Q: What does r2SCAN+SOC give for the (110) surface of CaZrIr2 in P4/mmm (11.4 Å film)?
A: The density of states within about 0.2 eV of the Fermi level is 0.772 states/eV per atom.

Q: What does r2SCAN+rVV10 give for the (100) surface of Y2Ni2Cu3 in C2/m (8.8 Å film)?
A: The density of states within about 0.2 eV of the Fermi level is 0.548 states/eV per atom.

Task: estimate the N12 result for a (001)-oriented ZnPdYb surface in Pnma (11.7 Å thick) (remark: doubtful).
Answer: density of states within about 0.2 eV of the Fermi level 0.401 states/eV per atom

Q: What does r2SCAN+SOC give for a (110)-oriented Ag$_{3}$AuY$_{2}$ surface in P4mm (5.2 Å thick)?
A: The density of states within about 0.2 eV of the Fermi level is 0.829 states/eV per atom.

Task: estimate the BEEF-vdW result for a (10-10) film of ScZr2Zn6 (about 13 Å thick ({11-20} on the underlying hexagonal axes), with Li for the outermost Zn).
Answer: density of states within about 0.2 eV of the Fermi level 1.060 states/eV per atom

Q: What does rev-vdW-DF2 give for a (0001)-oriented PtIr$_{2}$ surface in P$\bar{3}$m1 (13.4 Å thick)?
A: The density of states within about 0.2 eV of the Fermi level is 1.475 states/eV per atom.

Q: What does mBEEF give for In$_{3}$Ag$_{2}$ in P4/mbm (remark: doubtful)?
A: The density of states within about 0.2 eV of the Fermi level is 0.357 states/eV per atom.

Task: estimate the HISS result for the (010) surface of Ni5In3Sn2 in Cmcm (12.7 Å film) (remark: doubtful).
Answer: density of states within about 0.2 eV of the Fermi level 0.345 states/eV per atom